Computed values

crystal  case  method  remark  result
clean monoclinic ZrO$_2$(001) surface  etch step *OH + *OH → *O + H2O(g) (H2O forming from OH and a neighbouring OH; once the site has reacted with 2 HBr), in-plane supercell area: 1.07 nm2  rev-vdW-DF2//r2SCAN+rVV10  not checked against measurements; the initial surface may have a lower form; the surface is metastable, as it has a lower form  net reaction energy after product desorption 1.21 eV
reaction Al(MeCp)I2* → Al(MeCp)I* + I* on Al-terminated D023-ZrAl3(110)  -  RPBE//rev-vdW-DF2  this method puts whole depositions too far uphill  reaction energy at infinite separation of the adsorbed species -0.45 eV
reaction RuCp(CO)2* → Ru(CO)2* + (Cp)* on Ru(10-11)  -  RPBE//rev-vdW-DF2  this method puts whole depositions too far uphill  reaction energy at infinite separation of the adsorbed species 0.05 eV
bromine transfer from adsorbed SiBr$_3$CH$_3$ to the Si-terminated (10$\bar{1}$1) surface of hexagonal MoSi$_2$ to form adsorbed SiBr$_2$CH$_3$  -  optB88-vdW//rev-vdW-DF2  not checked against measurements; the surface itself rearranges  reaction energy at infinite separation of the adsorbed species -0.82 eV